First-principles data

## reaction Ru(CH2CHCH2)2(cod)* → Ru(CH2CHCH2)(cod)* + CH2CHCH2* on Ru(0001) precovered with 7.5 NH per nm², 1.59 nm² cell, cod: 1,5-cyclooctadiene
rev-vdW-DF2 results
remark: the layer has a lower arrangement that the search missed
Ru-C distance in the transition state (breaking bond): 2.70 Å
magnitude of the transition state's imaginary frequency (rigid slab): 53 cm-1
net Bader charge on the adsorbate in the transition state: -0.23 e
zero-point correction to the forward barrier: -0.11 eV

## the reaction RuCp2* → Ru(Cp)* + (Cp)* on Al-terminated RuAl(100) precovered with 6.2 CH3 per nm², 1.61 nm² cell
rev-vdW-DF2 results
remark: the saddle has no imaginary mode on a rigid slab; a lower path may have been missed; DFT didn't follow the whole path
Ru-C distance in the transition state (breaking bond): 2.75 Å
net Bader charge on the adsorbate in the transition state: -1.18 e
zero-point correction to the forward barrier: -0.15 eV